Simulation summary

Q: What does transition-state theory on r²SCAN+rVV10 give for triethylaluminium adsorbed on a full inhibitor layer of aniline (bound by aniline → C6H6N* + ½ H2; 2.6 per nm²), less one molecule per cell, on clean Mo(110) (1.54 nm² supercell, gas pressure 10 Pa) (remark: not checked against measurements; with estimated vibrations)?
A: The common logarithm of the fraction of sites occupied by the intact molecule at equilibrium at 250 °C, disregarding reactions is 0.0.

Task: estimate the transition-state theory on r²SCAN+rVV10 result for bis(ethylbenzene)molybdenum adsorbed on clean TiN(100) (1.16 nm² supercell, gas pressure 10 Pa) (remark: not checked against measurements; a structure isn't fully relaxed).
Answer: common logarithm of the fraction of sites occupied by the intact molecule at equilibrium at 250 °C, disregarding reactions -2.5

Task: estimate the transition-state theory on r²SCAN+rVV10 result for tetrakis(dimethylamido)hafnium adsorbed on a full inhibitor layer of butanoic acid (bound by nPrCOOH → C4H7O2* + ½ H2; 6.3 per nm²) on bare Ru(0001) (1.57 nm² cell, gas at 10 Pa) (remark: not checked against measurements; with estimated vibrations).
Answer: common logarithm of the fraction of sites occupied by the intact molecule at equilibrium at 250 °C, disregarding reactions -10.6

Q: What does transition-state theory on optB88-vdW//r²SCAN+rVV10 give for tricarbonyl(trimethylenemethane)ruthenium adsorbed on a full inhibitor layer of butylphosphonic acid (bound by BuPO3H2 → PC4H10O3* + ½ H2; 5.4 per nm²) on clean W(110) (1.48 nm² supercell, gas pressure 10 Pa) (remark: not checked against measurements; with estimated vibrations)?
A: The common logarithm of the fraction of sites occupied by the intact molecule at equilibrium at 250 °C, disregarding reactions is -8.7.

Q: What does transition-state theory on optB88-vdW//r²SCAN+rVV10 give for tris(dimethylamino)silane adsorbed on a full inhibitor layer of (dimethylamino)trimethylsilane (bound by SiMe3(NMe2) + H* → SiC3H9* + C2H7N; 2.8 per nm²) on amorphous SiO2 with 4.1 OH per nm² (1.45 nm² cell, gas at 10 Pa) (remark: not checked against measurements; one patch of a glass that a learned potential made; the slab has a lower form; with estimated vibrations)?
A: The common logarithm of the fraction of sites occupied by the intact molecule at equilibrium at 250 °C, disregarding reactions is -6.9.

Task: estimate the transition-state theory on HSE06-D3(BJ)//r²SCAN+rVV10 result for diethyl sulfide adsorbed on amorphous HfO2 with 6.7 OH per nm² (1.19 nm² cell, gas at 10 Pa) (remark: not checked against measurements; one patch of a glass that a learned potential made).
Answer: common logarithm of the fraction of sites occupied by the intact molecule at equilibrium at 250 °C, disregarding reactions -0.6

Task: estimate the transition-state theory on rev-vdW-DF2//r²SCAN+rVV10 result for H2 adsorbed on a full inhibitor layer of bis(dimethylamino)dimethylsilane (bound by SiMe2(NMe2)2 + H* → SiC4H12N* + C2H7N; 1.4 per nm²) on Cu2O(100) with a bridging OH density of 5.6 nm⁻², as a model of the native oxide on Cu (1.43 nm² supercell, gas pressure 10 Pa) (remark: r2SCAN+rVV10 missed its lab check on layers' densities and losses).
Answer: common logarithm of the fraction of sites occupied by the intact molecule at equilibrium at 250 °C, disregarding reactions -8.6

Task: estimate the transition-state theory on optB88-vdW//r²SCAN+rVV10 result for tricarbonyl(trimethylenemethane)ruthenium adsorbed on a full inhibitor layer of 2,2,6,6-tetramethyl-3,5-heptanedione (enol) (bound by Hthd → C11H19O2* + ½ H2; 1.3 per nm²) on clean Cu(111) (1.48 nm² supercell, gas pressure 10 Pa) (remark: not checked against measurements; the inhibitors move aside, over an unknown barrier; with estimated vibrations).
Answer: common logarithm of the fraction of sites occupied by the intact molecule at equilibrium at 250 °C, disregarding reactions -10.6

Q: What does transition-state theory on optB88-vdW//r²SCAN+rVV10 give for Mo(CO)6 adsorbed on β-Si3N4(0001) with 6.0 OH/nm² and 6.0 NH/nm² (1.50 nm² supercell, gas pressure 10 Pa) (remark: not checked against measurements; the slab has a lower form)?
A: The common logarithm of the fraction of sites occupied by the intact molecule at equilibrium at 250 °C, disregarding reactions is -7.3.

Task: estimate the transition-state theory on HSE06-D3(BJ)//r²SCAN+rVV10 result for acetylacetone (enol) adsorbed on Si(100)-(2×1), with one H on each dimer atom (1.18 nm² cell, gas at 10 Pa) (remark: not checked against measurements).
Answer: common logarithm of the fraction of sites occupied by the intact molecule at equilibrium at 250 °C, disregarding reactions -9.5

Q: What does transition-state theory on optB88-vdW//r²SCAN+rVV10 give for isopropoxodimethylaluminium adsorbed on clean Co(0001) (0.84 nm² supercell, gas pressure 10 Pa) (remark: not checked against measurements)?
A: The common logarithm of the fraction of sites occupied by the intact molecule at equilibrium at 250 °C, disregarding reactions is 0.0.

Task: estimate the transition-state theory on r²SCAN+rVV10 result for MoF6 adsorbed on OH-covered wurtzite CoO(0001) (5.7 bridging OH/nm²) as a model for the native oxide on Co (1.40 nm² supercell, gas pressure 10 Pa) (remark: not checked against measurements; includes a rearrangement of the surface).
Answer: common logarithm of the fraction of sites occupied by the intact molecule at equilibrium at 250 °C, disregarding reactions 0.0

Q: What does transition-state theory on r²SCAN+rVV10 give for trimethoxy(propyl)silane adsorbed on clean Pt(111) (1.07 nm² supercell, gas pressure 10 Pa) (remark: its electronic state is in doubt)?
A: The common logarithm of the fraction of sites occupied by the intact molecule at equilibrium at 250 °C, disregarding reactions is -1.7.

Task: estimate the transition-state theory on r²SCAN+rVV10 result for MoO2Cl2 adsorbed on a full inhibitor layer of hexafluoroacetylacetone (enol) (bound by Hhfac + OH* → C5HO2F6* + H2O; 2.7 per nm²), less one molecule per cell, on amorphous Al2O3 with 7.2 OH per 100 Å² of surface (1.11 nm² supercell, gas pressure 10 Pa) (remark: not checked against measurements; one patch of a glass that a learned potential made; the slab has a lower form; with estimated vibrations).
Answer: common logarithm of the fraction of sites occupied by the intact molecule at equilibrium at 400 °C, disregarding reactions -9.5